Calculations on a neutral missing Si atom (VSi) (9-fold site) in MgScPt<sub>4</sub>Si<sub>2</sub> (Amm2, No. 38) (supercell of 24 atoms) with optB88-vdW yield a near-Fermi-level density of states (DOS, window half-width ≈ 0.4 eV) of 0.353 states/eV per atom.
Calculations on Nb at a substitutional site (NbSn) in diamond cubic Sn (x_Nb = 6.25%) with HSE06 yield a near-Fermi-level density of states (DOS, window half-width ≈ 0.4 eV) of 0.320 states/eV per atom.